Computed values

We ran r²SCAN on Ti3TaMo in C2/m and found that its mean atoms-in-molecules (AIM) charge on Ti is 0.66 e, its mean atoms-in-molecules (AIM) charge on Ta is -0.53 e and its mean atoms-in-molecules (AIM) charge on Mo is -1.46 e.
We ran r²SCAN on Sb-121 Moessbauer spectrometry of Ca2NiPt3Sb4 in P-4m2 and found that its average isomer shift relative to InSb is 0.68 mm/s.
When Nb4NiBi2 in I4/mcm is calculated with r²SCAN, the Fermi-level density of states is 0.88 per eV per atom.
We ran r²SCAN on LaZn3Ge in Cmcm and found that its avg. Bader vol. (La) is 22.7 Å^3, its avg. Bader vol. (Zn) is 17.0 Å^3 and its avg. Bader vol. (Ge) is 22.5 Å^3.
When NbRh3Sn2 in Imma is calculated with r²SCAN, the density of states at the Fermi level with spin-orbit coupling is 0.38 per eV per atom.
When dysprosium oxysulfate (Dy2O2(SO4)) in C2/c is calculated with r²SCAN, the electron DOS mass mde is 1.2 m₀, the Nc at room temperature is 3.4e+19 per cm³, the energy distance from the lowest conduction band to the next is 0.39 eV, the mh* is 2.4 m₀, the hole DOS mass mdh is 12 m₀ and the NV (300 K) is 1.1e+21 per cm³.
When BaMgSn3 in I-4m2 is calculated with r²SCAN, the formation energy from the elements is -0.44 eV atom⁻¹.
We ran r²SCAN on V4Cr2Ge3C3 in C2/c and found that its avg. Bader vol. (V) is 8.9 Å^3, its avg. Bader vol. (Cr) is 9.3 Å^3, its avg. Bader vol. (Ge) is 18.0 Å^3 and its avg. Bader vol. (C) is 10.6 Å^3.
When C24H20N2O12 in P-1 is calculated with r2SCAN+rVV10, the splitting of the top two valence bands is 0.02 eV.
We ran r²SCAN on YNb3S6 in P63/mcm and found that its me* is 0.53 m₀.
We ran r²SCAN on BaSrCa2Au in P4/mmm and found that its CIELAB lightness is 76, its a* (CIELAB colour) is 8, its CIELAB b* is -3 and its C*ab is 9.
When Ta7Nb in I4/mmm is calculated with r²SCAN, the calculated band-gap energy is 0.00 eV.
We ran r2SCAN+rVV10 on NiIrBi6 in C2/m and found that its 6p orbital population per Bi atom (occupied states) is 3.2 and its bismuth 6p band centre (filled states only, Fermi level at zero) is -3.09 eV.
We ran r2SCAN+U on KTlNpCl6 in P-31c and found that its electric field gradient Vzz at K is 0.86 ×10²¹ V/m², its K-site field-gradient asymmetry parameter is 0.00, its size of the K NMR quadrupolar coupling CQ is 1.25 MHz, its highest K NQR frequency is 0.626 MHz, its electric field gradient Vzz at Tl is 3.52 ×10²¹ V/m² and its Tl-site field-gradient asymmetry parameter is 0.00.
We ran r²SCAN on SrRhGe2 in Cmcm and found that its imaginary part of the dielectric constant due to interband transitions at 0.5 eV is 41, its imaginary part of the dielectric constant due to interband transitions at 0.75 eV is 36, its imaginary part of the dielectric constant due to interband transitions at 1 eV is 33, its imaginary part of the dielectric constant due to interband transitions at 1.25 eV is 23, its imaginary part of the dielectric constant due to interband transitions at 1.5 eV is 16 and its imaginary part of the dielectric constant due to interband transitions at 2 eV is 11.
We ran r²SCAN on SbP2O6F in C2/c and found that its me* is 1.50 m₀.